Calculated properties

Crystal & Symmetry & Case & Functional & Result & experimental value \\
\hline
Hf$_2$VSiO$_8$ & #115 & at 1.5 GPa & PBE & lattice parameter a 3.420 Å; c-axis lattice parameter 10.62 Å; density 7.540 g cm⁻³; average distance from the V site to its 4 nearest neighbors 1.923 Å & - \\
Pt$_3$PdGe$_4$ & #6 & uniaxially strained by +2% along [010] & PBE & atomic volume 16.9 Å3/atom & - \\
Ge$_3$Si$_{13}$ & #8 & - & PBE & CBM effective mass 0.27 m₀ & - \\
ZnSe & P4/nmm & - & r2SCAN+D3(BJ) & calculated smallest valence-to-conduction band gap at the same k-point 2.095 eV & ZnSe (F-43m): band gap = 2.58 eV (298 K, direct) \\